We ran r2SCAN with HSE06 band edges on interstitial Si in 24R-SiC (space group R3m) (in the growth that favours it most) (remark: further charges may be stable) and found that its defect formation energy at mid-gap is 7.56 eV.

When the (0001) face of Co₅Ni (space group P6̄2m) (Co₂Ni termination above 3 Co) is calculated with r²SCAN, the workfunction is 4.9 eV.

When Al_Sn in BaO₈P₂Sn (space group C2/m) is calculated with r2SCAN with HSE06 band edges (remark: further charges may be stable), the E_ZPL (electron capture, initial charge 0) is 4.16 eV, the reorganization energy for electron capture by the q = 0 defect is 1.78 eV, the average vibrational quantum for electron capture by a centre of charge 0 is 84 meV, the S (Huang–Rhys, lower bound) for e⁻ capture at q = 0 is 21.1, the classical energy barrier to non-radiative electron capture by the defect in charge state 0 is 0.79 eV and the luminescence band maximum for radiative capture of an electron by the defect with charge 0 is 2.38 eV.

When interstitial Sb (Sbᵢ) diffusion in TeZn (+1 charge state) is calculated with HSE, the 3D migration barrier is 0.70 eV.

We ran r²SCAN on the (100) surface of KLi2BO3 (space group Pnma) (ending in K over O) and found that its K surface-atom displacement along the outward normal, referenced to the slab center is -0.39 Å.

We ran HSE on Cd_Ga-Sn_Ga in GaN and found that its ε(+/0) − E_v is 0.10 eV and its E_c − ε(+/0) is 3.10 eV.

When Oᵢ in zircon-type AsO₄Y (space group I4₁/amd) is calculated with r2SCAN with HSE06 band edges, the ε(2+/+) − E_v is 0.29 eV, the E_c − ε(2+/+) is 5.82 eV, the ε(+/0) − E_v is 1.34 eV, the E_c − ε(+/0) is 4.77 eV, the ε(0/-) − E_v is 3.14 eV and the E_c − ε(0/-) is 2.97 eV.

When the (10-10) surface of Lu2CoAl3 (space group P63/mmc) (ending in Lu2Al over 2 Al) is calculated with r²SCAN, the workfunction is 3.4 eV.

We ran r²SCAN on neutral v_Ru in L21 GaMnRu₂ (Ru-rich) and found that its unrelaxed defect formation energy is 2.00 eV and its change in total magnetization is 0.5 μ_B.

When the (101̄) face of CaO₁₁P₄ (space group P2₁/c) (half a layer of O termination above half a layer of O and PO, from the bulk band edges) is calculated with HSE, the conduction band minimum below the vacuum level is 2.4 eV.

When the (001) face of Cr₃Sc₂Si₄ (space group P4₁2₁2) (Cr termination above Sc and, on the other side, Sc termination above Si) is calculated with r²SCAN, the surface energy averaged over both terminations is 2.01 J m⁻² and the directionally averaged mean tensile surface stress f is 0.3 N/m.

When vacancy-mediated N diffusion on the O sublattice in La₂O₃ (hexagonal, +1 charge state) is calculated with RPA+ on HSE06's orbitals (remark: this method missed its lab check), the migration barrier in the (0 0 1) plane is 0.87 eV.

We ran r2SCAN+rVV10 on the (100) face of Cs₂S₄W (space group Pnma) (CsS termination above CsS₂, from the bulk band edges) and found that its VBM depth below vacuum is 5.3 eV.

When Sr_Ag in AgAs₃K₂Se₆ (space group P2₁/c) is calculated with r2SCAN+rVV10 with HSE06 band edges (remark: further charges may be stable), the PL band width W(300 K) for hole capture by the -1 state is 0.31 eV.

We ran r²SCAN on the (101) surface of ZrNi2Al5 (space group I4/mmm) (ending in half a plane of Al over Al and Ni) and found that its Al surface-atom displacement along the outward normal, referenced to the slab center is -0.11 Å.

We ran r2SCAN+rVV10 on the (001) face of C₄H₃KN₂O₄ (space group C2/c) (O termination above K) and found that its calculated band gap energy at the crystal face is 3.22 eV.

When the (111) face of beta-brass (CuZn) (space group Pm3̄m) (Cu termination above Zn) is calculated with r²SCAN, the workfunction is 4.4 eV.

When the (101) surface of MnGa2Se4 (space group P-42m) (ending in half a plane of GaSe2 over Se) is calculated with r2SCAN+rVV10, the surface energy is 0.7 J m⁻².

When the (101̄0) face of ErGeLi (space group P6̄2m) (Ge termination above Er and, on the other side, Li termination above ErGeLi) is calculated with r²SCAN, the surface energy averaged over both terminations is 1.43 J m⁻² and the directionally averaged mean tensile surface stress f is 0.2 N/m.

When a self-trapped hole polaron in Al₃C₃Sc (space group P6₃/mmc) is calculated with r²SCAN (remark: no self-trapped carrier was found), the trapping energy E_trap is 0.00 eV.

When Ba_Rb in Cu₂Rb₂S₄Ti (space group P4₂/mcm) is calculated with HSE (remark: further charges may be stable), the ε(+/0) − E_v is 2.19 eV and the E_c − ε(+/0) is 0.44 eV.

We ran r2SCAN on a learned potential's paths on Va_Bi migration in tetragonal scheelite BiO₄V (space group I4₁/a) (ion charge: 3, path: the easiest) and found that its E_m is 2.63 eV.

We ran r2SCAN+rVV10 with HSE06 band edges on Sb_Zn in Sb₂SrZn₂ (space group P3̄m1) (in the growth that favours it most) (remark: further charges may be stable) and found that its charge-state +1 formation energy (E_F at the VB maximum) is 1.48 eV.

We ran HSE on S₂Sb₂Se (space group R3̄m) and found that its calculated bandgap in the monolayer limit is 1.23 eV.

When C_Si in Pt₂SiSnTi₂ (space group Pm) (site 1a at 0.25 0 0.24) is calculated with HSE (remark: further charges may be stable), the ε(0/2-) − E_v is 0.86 eV, the E_c − ε(0/2-) is 0.58 eV, the ε(2-/3-) − E_v is 1.09 eV and the E_c − ε(2-/3-) is 0.34 eV.

When the (103) face of La₂OSn₂Y₂ (space group I4/mmm) (half a layer of Y termination above La) is calculated with r²SCAN, the isotropic surface stress f (tensile positive) is 0.4 N/m.

We ran r2SCAN with HSE06 band edges on F on O's site in Bi4Ge3O12 (space group I-43d) (in the growth that favours it most) (remark: further charges may be stable) and found that its defect formation energy at mid-gap is 0.59 eV.

We ran r²SCAN on a random solid solution of Pt₃In₀.₅Zn₀.₅ (space group Pm3̄m) and found that its ΔE_f is -0.4 eV atom⁻¹.

We ran r2SCAN with HSE06 band edges on Zn_Cu in Cu₂S₄SnZn (space group I4̄2m) and found that its ε(+/0) − E_v is 1.14 eV and its E_c − ε(+/0) is 0.02 eV.

When Dy on the In site in indium orthoniobate (space group No. 12) (at the chemical potential limit most favorable to the defect) is calculated with r2SCAN with HSE06 band edges (remark: further charges may be stable), the charge-state 0 formation energy (E_F at the VB maximum) is 0.96 eV.

When Cd_In-O_P in InP is calculated with r²SCAN, the lowest energy found relative to the nearest-neighbour configuration for defects 4.9 Å apart in charge state 0 is 0.49 eV.

We ran r2SCAN+U on the (100) face of Ba₂O₁₃Ti₆ (space group C2/m) (half a layer of O termination above Ba) and found that its surface energy is 0.9 J m⁻².